{"compound": "monoclinic Na5Nb2F13", "space_group": "C2/m", "method": "r²SCAN", "mean Bader charge on sodium atoms [e]": 0.91, "mean Bader charge on niobium atoms [e]": 2.72, "mean Bader charge on fluorine atoms [e]": -0.77}
{"compound": "La2Ag3Au2", "space_group": "C2/m", "method": "r²SCAN", "mean Bader charge on lanthanum atoms [e]": 1.57, "mean Bader charge on silver atoms [e]": -0.37, "mean Bader charge on gold atoms [e]": -1.02}
{"compound": "LiOH·H2O", "space_group": "C2/m", "method": "r2SCAN+rVV10", "mean Bader charge on lithium atoms [e]": 0.89, "mean Bader charge on oxygen atoms [e]": -1.36, "mean Bader charge on hydrogen atoms [e]": 0.61}
{"compound": "monoclinic NiTe2Se2", "space_group": "C2/m", "method": "r2SCAN+rVV10", "mean Bader charge on nickel atoms [e]": 0.23, "mean Bader charge on tellurium atoms [e]": 0.29, "mean Bader charge on selenium atoms [e]": -0.40}
{"compound": "monoclinic PtAuF6", "space_group": "C2/c", "method": "r²SCAN", "mean Bader charge on platinum atoms [e]": 2.03, "mean Bader charge on gold atoms [e]": 1.23, "mean Bader charge on fluorine atoms [e]": -0.54}
{"compound": "monoclinic Sr3Co3O8", "space_group": "Cm", "method": "r2SCAN+U", "mean Bader charge on strontium atoms [e]": 1.62, "mean Bader charge on cobalt atoms [e]": 1.65, "mean Bader charge on oxygen atoms [e]": -1.23}
{"compound": "monoclinic CuGaTe4Cl4", "space_group": "P2_1/c", "method": "r2SCAN+rVV10", "mean Bader charge on copper atoms [e]": 0.29, "mean Bader charge on gallium atoms [e]": 1.64, "mean Bader charge on tellurium atoms [e]": 0.12, "mean Bader charge on chlorine atoms [e]": -0.61}
{"compound": "Au2ZrTe3", "space_group": "C2/m", "method": "r2SCAN+rVV10", "mean Bader charge on gold atoms [e]": -0.36, "mean Bader charge on zirconium atoms [e]": 1.77, "mean Bader charge on tellurium atoms [e]": -0.35}
{"compound": "monoclinic NaLi2(NH)(NH2)", "space_group": "Pm", "method": "r²SCAN", "mean Bader charge on sodium atoms [e]": 0.84, "mean Bader charge on lithium atoms [e]": 0.87, "mean Bader charge on nitrogen atoms [e]": -1.65, "mean Bader charge on hydrogen atoms [e]": 0.24}
{"compound": "orthorhombic SnClF", "space_group": "Pnma", "method": "r2SCAN+rVV10", "mean Bader charge on tin atoms [e]": 1.49, "mean Bader charge on chlorine atoms [e]": -0.68, "mean Bader charge on fluorine atoms [e]": -0.81}
{"compound": "triclinic TaHI6", "space_group": "P-1", "method": "r2SCAN+rVV10", "mean Bader charge on tantalum atoms [e]": 1.89, "mean Bader charge on hydrogen atoms [e]": 0.10, "mean Bader charge on iodine atoms [e]": -0.33}
{"compound": "tetragonal YBi2O4Te", "space_group": "P4/mmm", "method": "r²SCAN", "mean Bader charge on yttrium atoms [e]": 2.29, "mean Bader charge on bismuth atoms [e]": 1.78, "mean Bader charge on oxygen atoms [e]": -1.32, "mean Bader charge on tellurium atoms [e]": -0.56}
{"compound": "Fe6IrGe", "space_group": "R-3m", "method": "r²SCAN", "mean Bader charge on iron atoms [e]": 0.27, "mean Bader charge on iridium atoms [e]": -1.22, "mean Bader charge on germanium atoms [e]": -0.41}
{"compound": "Hf3O3N2", "space_group": "Cm", "method": "r²SCAN", "mean Bader charge on hafnium atoms [e]": 2.58, "mean Bader charge on oxygen atoms [e]": -1.39, "mean Bader charge on nitrogen atoms [e]": -1.78}
{"compound": "orthorhombic CeFe3B2", "space_group": "Cmmm", "method": "r²SCAN", "mean Bader charge on cerium atoms [e]": 1.20, "mean Bader charge on iron atoms [e]": 0.11, "mean Bader charge on boron atoms [e]": -0.76}
{"compound": "monoclinic ZrBi2", "space_group": "C2/m", "method": "r2SCAN+rVV10", "mean Bader charge on zirconium atoms [e]": 1.32, "mean Bader charge on bismuth atoms [e]": -0.66}